When CsTlNi2Cr3O12 (P2_13) is calculated with r2SCAN+U, the volumetric mass density is 4.81 g/cm³ and the energy relative to competing phases is -2 meV per atom. We ran r²SCAN on NiZnAl4 (P4/mcc) and found that its volumetric mass density is 4.37 g/cm³, its energy relative to competing phases is 48 meV per atom, its atomization energy per atom is 3.64 eV per atom and its total DOS at the Fermi energy is 0.32 per eV per atom.